According to HSE06, the point defect Ca$_{Yb}$ in YbPdCu$_{4}$ (F$\bar{4}$3m) (substitution level 1/4) has an energy of substitution of 0.04 eV.
At the rev-vdW-DF2 level, the point defect Cu$_{Rh}$ (site 2 of 2) in La$_{8}$Rh$_{5}$Ag (I$\bar{4}$) (substitution level 1/10) (remark: doubtful: it includes the strain energy of another functional's geometry) shows an energy of substitution of 1.32 eV.
According to PET-OMat-S (machine-learned potential), Ga substituting for Nb in delta′-NbN (P63/mmc) (1 in 24) has an energy of substitution of 3.05 eV.
According to PBEsol, the point defect Sr$_{Y}$ in YScIn$_{2}$N$_{4}$ (P2$_{1}$/m) (substitution level 1/4) has an energy of substitution of 3.47 eV.
According to SevenNet-l3i5 (machine-learned potential), the point defect Sc$_{Ti}$ in Heusler TiPd$_{2}$Al (substitution level 1/8) has an energy of substitution of -0.78 eV.
According to HSE06, Bi substituting for Te (next to 1 Cd and 3 Zn) in CdZnSeTe (Pm) (1 in 8) (remark: doubtful: it includes the strain energy of another functional's geometry) has an energy of substitution of 2.49 eV.
According to r2SCAN+rVV10, the point defect Zr$_{Mn}$ (next to 4 Co and 4 Mn) in Mn$_{2}$CoAl (F$\bar{4}$3m) (substitution level 1/16) (remark: doubtful: it includes the strain energy of another functional's geometry) has an energy of substitution of -0.17 eV.
At the HSE06 level, the point defect Cd$_{Al}$ (site 2 of 2) in Sc$_{12}$InAl$_{3}$ (P4/mmm) (substitution level 1/6) shows an energy of substitution of 0.45 eV.
At the PET-OMat-S (machine-learned potential) level, the point defect Ti$_{Zr}$ in Zr$_{3}$Zn$_{3}$N (Fd$\bar{3}$m) (substitution level 1/12) shows an energy of substitution of 0.25 eV.
At the LDA level, the point defect P$_{Sb}$ (site 3 of 3) in InGa$_{4}$As$_{2}$Sb$_{3}$ (R3m) (substitution level 1/9) (remark: doubtful: it includes the strain energy of another functional's geometry) shows an energy of substitution of -0.29 eV.
According to r2SCAN, Ge substituting for P (next to 4 Ga) in InGa3P4 (Amm2) (1 in 16) has an energy of substitution of 1.55 eV.
At the BEEF-vdW level, Au substituting for Pt (site 3 of 4) in HfPt9Sn2 (P4/mmm) (1 in 36) (remark: doubtful: it includes the strain energy of another functional's geometry) shows an energy of substitution of 0.65 eV.
According to HSE06, the point defect Ni$_{Al}$ (13-fold site) in Ru$_{5}$Al$_{6}$ (C2/m) (substitution level 1/18) has an energy of substitution of 2.53 eV.
According to r2SCAN, Cd substituting for Al (site 3 of 3) in HfNi4Al3 (P4/mmm) (1 in 12) has an energy of substitution of 1.51 eV.
At the r2SCAN level, Pb substituting for Ta (next to 4 Mo and 4 W) in Ta4W3Mo (Pmmm) (1 in 16) shows an energy of substitution of 2.52 eV.
According to r2SCAN, a vanadium-on-Sc substitution in Sc$_{2}$TiSnN (P4/mmm) (substitution level 1/12) (remark: doubtful) has an energy of substitution of 0.67 eV.
At the HSE06 level, the point defect Sb$_{Se}$ in Ag$_{3}$TeSe$_{3}$Br (R3m) (substitution level 1/12) (remark: doubtful: it includes the strain energy of another functional's geometry) shows an energy of substitution of 1.08 eV.
At the PBEsol level, Sb substituting for Sn in Zr5Sn3Si (P63/mcm) (1 in 12) shows an energy of substitution of -0.47 eV.
At the PET-OMat-S (machine-learned potential) level, the point defect Cl$_{Se}$ (4-fold site) in CaY$_{2}$Se$_{4}$ (Imma) (substitution level 1/32) shows an energy of substitution of -0.94 eV.
At the PET-OMat-S (machine-learned potential) level, the point defect Mn$_{Ru}$ in CsCl-type RuSi (Pm$\bar{3}$m) (substitution level 1/16) shows an energy of substitution of 0.37 eV.
At the LDA level, Cd substituting for In (next to 2 P and 2 Sb) in In2Ga3P2Sb3 (Cm) (1 in 6) (remark: doubtful: it includes the strain energy of another functional's geometry) shows an energy of substitution of 0.36 eV.
According to PET-MAD-S 1.6+D3(BJ) (machine-learned potential), the point defect I$_{Te}$ (site 2 of 2) in In$_{4}$Te$_{2}$SeS (R3m) (substitution level 1/8) has an energy of substitution of 0.06 eV.
At the HSE06 level, the point defect Zn$_{Ga}$ (site 3 of 3) in ScRh$_{6}$Ga$_{5}$ (C2/m) (substitution level 1/15) shows an energy of substitution of 0.02 eV.
According to HSE06, the point defect Br$_{Te}$ (next to 6 Sn) in PbSnSeTe (R$\bar{3}$m) (substitution level 1/8) (remark: doubtful: it includes the strain energy of another functional's geometry) has an energy of substitution of 0.14 eV.